DFT results

Crystal & Case & Functional & Remark & log₁₀ of the equilibrium fractional surface coverage of the undissociated molecule at 400 °C, reactions excluded \\
\hline
a-SiO$_2$ (4.1 OH/nm²) & MoF6 adsorbed on a full inhibitor layer of butylphosphonic acid (bound by BuPO3H2 + OH* → PC4H10O3* + H2O; 3.4 per nm²), less one molecule per cell,, 1.45 nm² cell, gas at 10 Pa & transition-state theory on HSE06-D3(BJ)//r2SCAN+rVV10 & not checked against measurements; one patch of a glass that a learned potential made; the slab has a lower form; with estimated vibrations & -7.1 \\